{"compound": "AgCoP", "space_group": "P4/nmm", "method": "PET-OMat-S (machine-learned potential)", "lowest optical phonon at the zone centre (negative if imaginary) [cm⁻¹]": 72.44}
{"compound": "Pb2MgSn2S5", "space_group": "R-3m", "method": "PBEsol", "lowest optical phonon at the zone centre (negative if imaginary) [cm⁻¹]": 37.73}
{"compound": "Hf3PbO8", "space_group": "Immm", "system": "-3% biaxial strain in the (001) plane", "method": "PBEsol", "lowest optical phonon at the zone centre (negative if imaginary) [cm⁻¹]": -38.29, "mean electronic relative permittivity": 5.134, "long-wavelength refractive index (mean over directions)": 2.266}
{"compound": "KLaSi2O6", "space_group": "Fm-3m", "method": "MACE-MPA-0 (machine-learned potential)", "lowest optical phonon at the zone centre (negative if imaginary) [cm⁻¹]": 181.4}
{"compound": "Mg2Hg2Se3Te", "space_group": "P3m1", "system": "+2% biaxial strain in the (0001) plane, other dimensions held", "method": "SevenNet-l3i5+D3(BJ) (machine-learned potential)", "lowest optical phonon at the zone centre (negative if imaginary) [cm⁻¹]": 20.23}
{"compound": "Ti8In", "space_group": "I4/mmm", "method": "PBEsol", "lowest optical phonon at the zone centre (negative if imaginary) [cm⁻¹]": 112.3}
{"compound": "AgNiZn2", "space_group": "P4/mmm", "method": "HSE03", "lowest optical phonon at the zone centre (negative if imaginary) [cm⁻¹]": 111.2}
{"compound": "Ca3CoC4", "space_group": "C2/m", "system": "-0.5% biaxial strain in the (100) plane", "method": "PET-OMat-S (machine-learned potential)", "remark": "doubtful: it relaxed to a cell whose proportions differ from the given one's by over 8%", "lowest optical phonon at the zone centre (negative if imaginary) [cm⁻¹]": 100.4}